Simulation summary

| crystal | theory | energy from the start [eV] |
|---|---|---|
| Si: the Si(001) surface with 2 O and 4 H added, and 2 Si removed, structure af11b9 | PBEsol | -0.17 |
| HfO2: polar orthorhombic HfO2 with 1 F, 1 Si and 1 H added, and 1 Hf removed, in charge state +2, structure 0471e5 | PBEsol | -0.72 |